DFT results

formula  case  method  remark  segregation energy from its most stable form, which pushes one Co off its site into an interstice, in bulk CoSi2 (negative if bound) (most stable site) [eV]
interstitial C at the coincidence interface of Si-terminated CoSi2(111) with bcc Ta(110)  one solute atom per 1.22 nm², with Ta strained 0.5% and -1.5% to fit a 5:8 surface-cell match at 24.7° rotation  DFT-r2SCAN  not checked against measurements; an idealized interface, with no sites tried inside the Ta; it's nearly two separate defects in one place  -3.02